Simulation summary

| Compound | Case | Theory | Remark | QCC C_Q for In-115 [MHz] |
|---|---|---|---|---|
| amorphous phase of In-Ga-Zn-O with 1:4:1 cation stoichiometry | In atom (bonded to 5 O; to 6 O without the defect; 3.96 Å from the defect) at an O vacancy (charge +2; the missing O was bonded to 2 Ga and 1 Zn; nearest metals Zn at 2.0 Å, Ga at 2.4 Å, Ga at 3.0 Å, Zn at 3.5 Å and In at 3.6 Å) | LAK on r2SCAN geometries | such values missed their lab check, which had only other elements; a learned potential made the glass | 166 |